## triclinic K2Mn(SO4)2·2H2O [P-1, #2]
revTPSS results
formation energy: -1.4 eV atom⁻¹
experiment: K2Mn(SO4)2(H2O)2 (phase not stated): formation enthalpy = -743.7 kcal/mol (298 K)

## monoclinic CsBiGeS4 [P2_1/c, #14]
optB88-vdW results
formation energy: -0.7 eV atom⁻¹

## trigonal Zn3In2S6 [P3m1, #156]
revPBE+D3 results
formation energy: -0.7 eV atom⁻¹

## tetragonal RbPb2Br5 [I4/mcm, #140]
r²SCAN+D4 results
formation energy: -1.3 eV atom⁻¹